Simulation summary

| Crystal | Symmetry | Case | Theory | Remark | Result |
|---|---|---|---|---|---|
| Ca₈AuBi₅ | I-4 | neutral vacancy on the Ca sublattice (VCa) (site 1 of 2), 28-atom supercell, referenced to the pure elements | DFT (PBEsol) | - | formation energy 2.59 eV |
| SnSi | Cm | - | DFT (r2SCAN) | - | heat of formation 0.15 eV per atom |
| B1 hafnium carbide | - | neutral vacancy on the Hf sublattice (VHf), 54-atom supercell, C-rich conditions | DFT (PBEsol) | doubtful: the cell's symmetry or starting geometry may have kept it from a lower structure | formation energy 7.78 eV |
| CoAg₃Cu₂ | C2/m | (1 0 0) surface, 12.3 Å thick film | hybrid DFT (HSE06) | - | E_vac − E_F 4.12 eV |
| Ba₂AuSn₃ | Fmmm | Pd incorporated on the Au sublattice (PdAu), 1/4 substitution | optB88-vdW | - | substitutional energy 0.04 eV |
| NiO2 | P63mc | sheet, 4 layers | optPBE-vdW | - | orientationally averaged effective hole mass (harmonic average) 3.017 m0 |
| CdZn₂S₂Se | R3m | (11-20) surface, 7.9 Å thick film | hybrid DFT (HSE06) | - | conduction band minimum below the vacuum level 3.55 eV |
| Ra₂TeF₂ | I4/mmm | (1 0 0) surface, 8.9 Å thick film | PET-MAD-S 1.6 (machine-learned potential) | - | surface energy γ 0.60 J/m² |
| Ti2Rh | I4/mmm | K substituting for Ti, 1 in 18 | PET-OMat-S (machine-learned potential) | - | substitutional energy 5.35 eV |
| Ti5Ta5Si6 | Amm2 | neutral Ti-on-Ta antisite (next to 5 Si, 4 Ta and 6 Ti), 32-atom cell, from the pure elements | DFT (PBEsol) | - | formation energy -0.30 eV |
| TiW₃ | Immm | (0 1 0) surface, 4.4 Å thick film | DFT (LDA) | - | DOS within ~0.2 eV of E_F 1.250 states/eV per atom |
| TiAl₃N₄ | I4/mmm | - | DFT (r2SCAN) | - | length of lattice vector a 4.106 angstrom; lattice constant c 8.228 angstrom; density 4.425 g/cc; ⟨d_NN⟩ 2.025 angstrom; smallest interatomic separation 1.976 angstrom |
| Sr₂TiPd₃As₄ | P-4m2 | neutral Ti antisite on the Pd site (TiPd) (5-fold site), 40-atom supercell, referenced to the pure elements | DFT (LDA) | doubtful: it includes the strain energy of another functional's geometry | formation energy 0.82 eV |
| CaIrFeGe₂ | I-4m2 | - | SOGGA | doubtful: it includes the strain energy of another functional's geometry | heat of formation -0.51 eV per atom |
| W₃SeO₁₂ | C2 | - | MACE-MPA-0 (machine-learned potential) | - | shear sound speed (polycrystalline) 3.399 km/s; Debye temperature derived from elastic moduli 493.4 K |
| YFe₂Ge₂ | I4/mmm | - | v2-sregTM | - | net magnetization 0.34 μ_B/atom |
| PtZn₂Al | P6₃/mmc | neutral Al antisite on the Zn site (AlZn), supercell of 32 atoms | DFT (r2SCAN) | - | DOS within ~0.4 eV of E_F 0.198 states/eV per atom |
| FeCo₄Ni₇ | P-1 | (0 0 1) surface, 18.0 Å thick film | DFT (LDA) | - | net magnetization 1.14 μ_B/atom |
| Sb₃As₅Se₁₂ | Pm | - | PBEsol+D3 | - | computed E_gap 0.41 eV |
| RuCoNi | C2/m | - | DFT (PBEsol) | - | net magnetization 0.42 μ_B/atom |
| CsCd₄P₃ | P4/mmm | Ge incorporated on the P sublattice (GeP) (4-fold site), 1/12 substitution | HSE12s | - | computed energy gap between occupied and unoccupied states 0.000 eV; highest spin moment of any atom 0.245 Bohr magnetons |
| AuAlS₂ | P2/c | (1 1 0) surface, 6.3 Å thick film | DFT (LDA) | - | conduction band minimum below the vacuum level 4.34 eV |
| LaRhP | I4₁md | (1 1 0) surface, 4.3 Å thick film | DFT (r2SCAN) | - | DOS within ~0.2 eV of E_F 0.614 states/eV per atom |
| Ca₂La₂Pd₂CuAg | Cm | - | optB88-vdW | - | DOS within ~0.4 eV of E_F 0.693 states/eV per atom; formation energy referenced to the Amm2 phases of CaLaPdCu and CaLaPdAg 3.623 meV per atom |
| GaSF | Pnnm | - | r2SCAN+D3(BJ) | - | average volume per atom 17.3 Å^3/atom |
| Na2CdTiO4 | I-4 | (100) surface, 12.7 Å film | DFT (r2SCAN) | - | E_vac − E_VBM 6.09 eV |
| TiRu₂NiAl₂ | P4mm | Ga incorporated on the Al sublattice (GaAl) (next to 5 Al, 4 Ni, 4 Ru and 1 Ti), 1/8 substitution | hybrid DFT (HSE06) | - | substitutional energy 0.57 eV |
| Sc₆As₂SeS | Pm | - | DFT (PBEsol) | - | average volume per atom 20.3 Å^3/atom |
| Hf₃CSb | Cmcm | (1 0 0) surface, 7.0 Å thick film | DFT (PBEsol) | - | surface energy γ 2.30 J/m² |
| Sc₂Pd₃Sn₂ | R3m | - | DFT (r2SCAN) | - | heat of formation -0.90 eV per atom |
| BaFe2C2 | I4/mmm | - | BLYP | - | DOS within ~0.4 eV of E_F 0.744 states/eV per atom |
| TaNb₆ | I4/mmm | (1 0 0) surface, 6.5 Å thick film | DFT (PBEsol) | doubtful: the cells may differ in a second way, such as a distortion that only some of them made, so their differences needn't come from the stated change | surface energy γ 2.82 J/m² |